Computed values

According to r2SCAN+U, the (10-1) surface of CaV5O7 (space group P21) (remark: with the H2O split) has an adsorption energy of H2O on a metal or metalloid ion of -2.62 eV.
According to the study of a defect in DD-RSH-CAM (on r2SCAN+rVV10's structures), an interstitial phosphorus atom (P_{i}) in ordered GeSe0.5S0.5 (space group P2_1/m) has a defect's donor level by DD-RSH-CAM, below the conduction-band bottom of 0.95 eV, a defect's acceptor level by DD-RSH-CAM, above the valence-band top of 0.55 eV and a defect's deepest level by DD-RSH-CAM, from the nearer band edge of 0.55 eV.